First-principles data

[ωB97X-D3(BJ)] abstraction transition state of Zn(C2H5)2(g) + O(g) → Zn(C2H4)(C2H5)(g) + OH(g), triplet channel: net spin population on the first reactant fragment = 1.39